compound & symmetry & case & functional & electronic density of states near the Fermi level (within about 0.2 eV) [states/eV per atom] \\
\hline
Ag8Ga(110) & No. 139 & film thickness 12.1 Å & GGA-PBEsol & 0.287 \\